An F atom (bonded to Ta; 4.4 Å above the adsorbate-free surface's top heavy atom) of intact adsorbed TaF5 on bare Ir(111) (coverage 0.98 per nm²) was studied in RPBE ΔSCF on r2SCAN+rVV10 geometries (remark: not checked against measurements; a charge-transfer final state, so the main line may lie higher), where its ΔEB(F 1s) + Φ(adsorbate-free surface), relative to the average over 5 F bonded to Ta in gaseous TaF5 equals -3.38 eV. An F atom (bonded to Hf of the surface) of reacted SF4 (split into F3S (with no bond to the surface) and F (on Hf)) on fluorinated m-HfO2(-111) at a coverage of 18.3 F atoms nm⁻² (areal coverage of 0.76 per square nanometer) was studied in HSE06 ΔSCF on r2SCAN+rVV10 geometries (remark: not checked against measurements; the surface is metastable, as it has a lower form; other products may be lower), where its F 1s chemical shift referenced to gas-phase SF4, mean of 4 F bonded to S equals -2.46 eV.